Simulation summary

compound, space group, system, functional, remark, result
LuHf2Zr, P-6m2, -, DFT (PBE), -, N(E) within ~0.2 eV of EF 0.865 states/eV per atom; average vF 2.800 10⁵ m/s
Li₇Mg, Im3̄m, -, DFT (PBEsol), -, average volume per atom 20.0 Å³/atom
BiSbSe₂, P3m1, "neutral antisite selenium on the bismuth sublattice (Se_Bi) (site 2 of 3), 36-atom supercell", PBE+D3, doubtful, total magnetization of the cell 0.333 Bohr magnetons; largest single-site spin moment (m_max) 0.096 Bohr magnetons
BaSrF2I2, -, sheet, MACE-MPA-0 (machine-learned potential), -, average in-plane Young's modulus of the sheet 34.08 N/m